| compound | case | theory | remark | result |
|---|---|---|---|---|
| NH$_{2}$/H-terminated AlN(10-10) (one NH$_{2}$ on each top-layer Al, one H on each top-layer N) | Al atom (in CH3Al; bonded to C, and to 3 N of the surface) of the adsorbed product of the step N-H* + N-AlMe2* → (N)2AlMe* + CH4 (earlier: AlMe3 monomer binds at N-H and loses Me as CH4), at a coverage of 1.08/nm² | r2SCAN ΔSCF on r2SCAN+rVV10 geometries | its lab check passed, but had no case like this; its calibration, in a metal, may not carry over; the product may have lower forms | E$_{B}$(Al 2p3/2) (adsorbate-free surface E$_{vac}$ = 0, calibrated to one experimental line) 77.57 eV |
| clean Al(111) surface | surface Al atom (bonded to 9 Al, and to Mo of the adsorbate; 0.3 Å below the adsorbate-free surface's top heavy atom) beside the adsorbed product of the step MoF6 → MoF5* + F*, at a coverage of 0.91/nm² | PBEsol ΔSCF on r2SCAN+rVV10 geometries | its lab check passed, but had no case like this; the product may have lower forms | Fermi-referenced Al 2p3/2 XPS binding energy calibrated to a single measured peak 72.21 eV; Al 2p3/2 relative binding energy (substrate line set to zero) -0.43 eV |
| bare, unpassivated (110) RuAl | surface Al atom (bonded to 6 Ru and 2 Al, and to Nb of the adsorbate; 0.3 Å below the adsorbate-free surface's top heavy atom) beside intact adsorbed NbCl5, at a coverage of 1.00/nm² | PBEsol ΔSCF on r2SCAN+rVV10 geometries | its lab check passed, but had no case like this; its calibration, in a metal, may not carry over; at best metastable, as a reacted form is lower | Fermi-referenced Al 2p3/2 XPS binding energy calibrated to a single measured peak 71.44 eV |
| bare NiAl(110) | surface Al atom (bonded to 6 Ni and 4 Al, and to C of the adsorbate; level with the adsorbate-free surface's top heavy atom) beside reacted GaMe3 (split into C2H6Ga (on Ni) and CH3 (on Al and Ni)), coverage 1.08 per nm² | r2SCAN ΔSCF on r2SCAN+rVV10 geometries | its lab check passed, but had no case like this; its calibration, in a metal, may not carry over; other products may be lower | Fermi-referenced Al 2p3/2 XPS binding energy calibrated to a single measured peak 72.68 eV |
| amorphous Al$_{2}$O$_{3}$ surface at a coverage of 7.2 OH per nm² | surface Al atom (bonded to 5 O, and to O of the adsorbate; 1.9 Å below the adsorbate-free surface's top heavy atom) beside intact adsorbed HCOOH, at a coverage of 0.90/nm² | HSE06 ΔSCF on r2SCAN+rVV10 geometries | one small patch, and a learned potential made the glass; the surface is metastable, as it has a lower form; its calibration, in a metal, may not carry over; at best metastable, as a reacted form is lower | E$_{B}$(Al 2p3/2) (adsorbate-free surface E$_{vac}$ = 0, calibrated to one experimental line) 80.08 eV |
| α-cristobalite SiO$_{2}$(101) surface with 4.9 single silanol groups per nm² | Al atom (in C9H23Al2O2; bonded to 2 O and C, and to O of the surface) of the adsorbed product of the step O-SiMe3* + [AlMe2(OiPr)]2 → O-Al2Me3(OiPr)2* + SiMe4 (earlier: SiMe3(NMe2) binds at O-H and loses NMe2 as HNMe2), at a coverage of 0.61/nm² | r2SCAN ΔSCF on r2SCAN+rVV10 geometries | its lab check passed, but had no case like this; its calibration, in a metal, may not carry over; the product may have lower forms | E$_{B}$(Al 2p3/2) (adsorbate-free surface E$_{vac}$ = 0, calibrated to one experimental line) 79.50 eV |
| β-Si3N4(0001) with 6.0 NH2 and 6.0 NH per nm² | Al atom (in C4H10Al; bonded to 2 C, and to 3 N of the surface) of the adsorbed product of the step N-H* + AlEt3 → N-AlEt2* + C2H6, coverage 0.67 per nm² | PBEsol ΔSCF on r2SCAN+rVV10 geometries | its lab check passed, but had no case like this; its calibration, in a metal, may not carry over; the product may have lower forms | E$_{B}$(Al 2p3/2) (adsorbate-free surface E$_{vac}$ = 0, calibrated to one experimental line) 76.38 eV |